Q: What does ωB97M-V//ωB97X-D3(BJ) give for the gas-phase ion-pair formation e⁻ + AlMeI → AlMe⁺ + I⁻ + e⁻ (remark: not checked against measurements)?
A: The thermochemical threshold energy at 0 K is 6.78 eV.